Computed values

| Formula | Symmetry | Case | Method | Remark | Result |
|---|---|---|---|---|---|
| one excess Fe atom in hydrogenated a-SiN at 20 at.% H | - | charge state q = -1, lowest-energy site per supercell, averaged over supercells | r2SCAN | the glass is a bond-switching model | QTAIM charge of Fe 0.52 e; total spin moment of the cell 2 Bohr magnetons |
| Ni<sub>2</sub>Si | Pnma, no. 62 | Fe<sub>i</sub> diffusion, b is the shortest and c the longest lattice vector | r2SCAN | - | Bader charge on Fe at the saddle point -0.23 e; transition-state iron magnetic moment 2.03 Bohr magnetons; relaxation volume ΔV<sub>rel</sub> at the transition state 20.4 Å^3; closest Fe-Si contact in the saddle-point configuration 2.12 Å; closest Fe-Ni contact in the saddle-point configuration 2.15 Å |
| RhAl | Pm-3m, no. 221 | Fe diffusing by the vacancy mechanism, substituting for Al, as a complex with a vacant Al site | r2SCAN | - | net atomic charge of Fe from Bader analysis, lowest-energy state 0.69 e; local magnetic moment on Fe in the most stable configuration 3.30 Bohr magnetons; relaxation volume in the lowest-energy state -5.9 Å^3; d<sub>min</sub>(Fe-Rh) in the lowest-energy configuration 2.58 Å; d<sub>min</sub>(Fe-Al) in the lowest-energy configuration 2.95 Å |
| Mo3Si | Pm-3n | interstitial Fe | r2SCAN | - | q<sub>Bader</sub>(Fe) -0.68 e; μ(Fe) 0 Bohr magnetons; relaxation volume 16.5 Å^3; shortest iron-molybdenum distance 2.17 Å; shortest iron-silicon distance 2.25 Å |
| InP | F-43m, no. 216 | Fe replacing In at the coherent twin interface with (111) twin plane, rotation-type twin, total supercell charge 0 | r2SCAN (VASP) | - | Bader charge of Fe at the site nearest the fault plane 0.9 e; closest iron–phosphorus contact at the position nearest the plane of the fault 2.373 Å; off-center displacement of Fe at the site closest to the fault plane 0.01 Å; iron Bader net charge away from the fault (bulk-like site) 0.9 e; shortest nearest-neighbour distance d(Fe–P) at a site remote from the fault 2.375 Å; off-center displacement of Fe far from the fault 0.01 Å |
| AlN | P6<sub>3</sub>mc, no. 186 | cleavage along a (10-10) plane decorated with Fe interstitials, wurtzite-type, Fe sheet concentration 1.62 nm⁻², i.e. 1 per 4 (1×1) cells of the plane, no net charge, original interplanar gap of 1.79 Å at the cut, each half ending in Al and N, Fe at the surface following cleavage and relaxation | r2SCAN | - | q<sub>Bader</sub>(Fe) 0.04 e; shortest iron-nitrogen distance 2.151 Å; signed perpendicular distance Δz of Fe above the outermost atom of the host 1.47 Å; μ(Fe) 3.23 Bohr magnetons |